DFT results

wurtzite aluminum nitride, Ge_Al–Zr_Al pair, charge +1, spin 1/2, about Cs symmetry, nucleus: N with 1 Ge at 1.85 Å, 2 Al at 1.91 Å and 1 Zr at 2.24 Å, 2.24 Å from the atom with the most spin
functional: DFT-HSE06
remark: this charge is never the stable one; rough, as it's sensitive to the k-mesh
isotropic ¹⁴N hyperfine coupling a: 0.19 MHz
axial ¹⁴N hyperfine coupling b (A∥ = a + 2b): 0.70 MHz